| Formula | Space group | Case | Theory | Remark | Result |
|---|---|---|---|---|---|
| rutile TiO2 codoped with 2 P_Ti and 2 N_O per 8 f.u. | - | most stable ordering identified (C2), optimized at zero stress, undistorted rutile axes labeled so that a ≤ b | DFT (LDA) | not checked against measurements; the rutile cell is partly reconstructed; undoped rutile TiO2 comes out much too soft; includes local shifts around the defects | mean polar displacement of Ti along a 0.102 Å; mean polar displacement of Ti along b 0.102 Å; mean polar displacement of Ti along c 0.000 Å |
| wurtzite ZnO | P63mc | Co on Zn's site, charge +1, spin 2, about Cs symmetry, nucleus: O with 4 Zn at 1.96 to 2.00 Å, 3.2 Å from the atom with the most spin | DFT-HSE06 | - | principal ¹⁷O hyperfine value (smallest in size) 0.23 MHz; principal ¹⁷O hyperfine value (middle in size) 0.85 MHz; principal ¹⁷O hyperfine value (largest in size) 0.95 MHz; core-polarization part of the isotropic ¹⁷O hyperfine coupling -0.04 MHz |
| an isolated pair of neutral Y and Os atoms | - | lowest electronic state found, head-on collision, by centre-of-mass energy | scalar-relativistic PBE0 | not checked against measurements | distance of closest approach (at 300 eV) 0.941 Å; distance of closest approach (at 1000 eV) 0.706 Å; distance of closest approach (at 3000 eV) 0.519 Å |
| cubic cadmium telluride (CdTe) | F-43m | Co replacing Cd at the coherent twin interface with (111) twin plane, rotational twin, defect charge q = 0 | DFT-r2SCAN | not checked against measurements | segregation energy (on the site nearest the fault plane, negative if bound) 0.019 eV; segregation energy (on the lowest site near the fault, negative if bound) 0.001 eV; change in the fault energy per 1% of sites (estimated for a dilute random solution) 0.1 mJ/m² |
| amorphous SrTiO3 network | - | reaction Sr-O + H2O → Sr-OH + H-O of one molecule with one Sr-O bond, at the bond with the lowest TS energy found | r2SCAN+rVV10 | barely checked against measurements; a learned potential made the glass; probably about 0.2 eV too low, to judge by coupled cluster on molecules; the search is unsure in glasses with a metal; the attacked bond doesn't fully break | activation barrier (from the molecule's lowest state beside the bond) 0.03 eV |
| FCC Cu(111)–HCP Ru(0001) contact | - | mean of 3 small samples, listed from the bottom up, matched at 13:12 surface cells, strained by up to 1.4%, each crystal's close-packed rows turned from the last one's by 16°, with about 25% of the atoms exchanged at random between the two interfacial planes | r2SCAN + Landauer transport | this method missed its lab check on sharp joins of pure metals; the mixing is imposed, and needn't be stable | specific resistance 0.903 fΩ m² |
| ferroelectric orthorhombic hafnium oxide | - | complex of a C-on-O substitution and a Ta-on-Hf substitution, charge -1, at a 4-fold site of O, C1 symmetry, local vibrational mode: the only one, mainly a stretch of Ta-C | PBEsol at r2SCAN's lattice | its lab check passed, but had no case like this | harmonic wavenumber 916 cm-1 |
| substitutional Au on the Mo site in freestanding 2H-MoSe2 monolayer | - | - | r2SCAN+rVV10 + SOC | such values missed their lab check | transition level above valence band (0/-1) 1.03 eV; transition level below conduction band (0/-1) 0.43 eV; transition level relative to the vacuum level (0/-1) -4.45 eV; transition level above valence band (-1/-2) 1.87 eV; transition level below conduction band (-1/-2) -0.41 eV; transition level relative to the vacuum level (-1/-2) -3.61 eV |
| a-SiO2 with a surface OH coverage of 4.1 per nm² | - | reaction O-H* + Mo(cht)(CO)3 → O-Mo(CO)3(cht·H)* (Mo(cht)(CO)3 = tricarbonyl(cycloheptatriene)molybdenum) at a full inhibitor layer of (dimethylamino)trimethylsilane (bound by SiMe3(NMe2) + H* → SiC3H9* + C2H7N; 2.8 per nm²), less one molecule per cell,, cell footprint 1.45 nm², gas pressure set to 10 Pa | transition-state theory on r2SCAN+rVV10 | not checked against measurements; from a constrained structure, not a true saddle; one patch of a glass that a learned potential made; the product can fall back, so it assumes a further step that takes 1 s; the slab has a lower form; with estimated vibrations | log10 of the net rate per site in s⁻¹, ignoring competing reactions (150 °C) -12.1; log10 of the net rate per site in s⁻¹, ignoring competing reactions (250 °C) -12.5; log10 of the net rate per site in s⁻¹, ignoring competing reactions (350 °C) -12.7 |
| SrTiO3 with the perovskite structure | - | (110) film clamped to the lattice of CaRuO3, space group Imm2, pseudocubic axes a ≤ b | PBEsol on r2SCAN+rVV10 geometries | this method missed its lab check | optical permittivity along a 6.32; optical permittivity along b 6.32; optical permittivity along c 6.32 |
| formation of Al(Me-amd)(CH3)* and CH3* from Al(Me-amd)(CH3)2* at the Al/Rh-terminated (110) surface of RhAl | - | Me-amd: N,N'-dimethylacetamidinate | harmonic transition-state theory on r2SCAN+rVV10//rev-vdW-DF2 | the same calculation in rev-vdW-DF2 missed its lab check on barriers | log10 of the forward rate constant in s⁻¹ (200 °C) 11.5; log10 of the forward rate constant in s⁻¹ (300 °C) 11.7; log10 of the forward rate constant in s⁻¹ (400 °C) 11.8; log10 of the backward rate constant in s⁻¹ (300 °C, per site at unit coverages) 6.7; log10 of the reaction probability per collision from the gas (300 °C) 0.0 |
| gas-phase conversion of In(CH3)3 to In(CH3)2I via protonolysis by HI with release of CH4 | - | - | CCSD(T)//ωB97X-D3(BJ) | the same calculation in ωB97M-V missed its lab check on activation energies; its basis overbinds saddles with such heavy atoms, so the barrier is probably too low | activation enthalpy at 298 K (from separated reactants, singlet path) 4.0 kJ/mol |